Computed values

rMS-RPBEl run on chalcopyrite CuTlTe₂, (001)-plane biaxial strain: -1.5%, cell clamped out of plane finished: density of states within about 0.2 eV of the Fermi energy = 0.092 states/eV per atom
r2SCAN run on NiRh2 (Immm), on the lattice of IrRh2 finished: theoretical energy band gap = 0.00 eV